First-principles data

Zn4ScEu (Pmmm) was studied in SOGGA11, where its V/N equals 21.3 Å3/atom.
Within DFT (r2SCAN), ZnIr2V (P4/mmm) is found to have a V/N of 13.7 Å3/atom.
Within hybrid DFT (HSE06), Pt2HfSc2 (P-3m1) is found to have a V/N of 20.5 Å3/atom.
TiFeCoSi (F-43m) was studied in vdW-DF-cx, where its V/N equals 11.4 Å3/atom.
Within optB88-vdW, ReV (Pm-3m) is found to have a V/N of 14.1 Å3/atom.
CdZnSnSe4 (I-4) (+2% biaxial strain in the (001) plane) was studied in mBEEF, where its V/N equals 29.0 Å3/atom.
lanthanum yttriate (LaYO3) (C2/m) was studied in HISS, where its V/N equals 14.9 Å3/atom.
Within DFT (r2SCAN), ScNbO4 (I41/a) is found to have a V/N of 10.9 Å3/atom.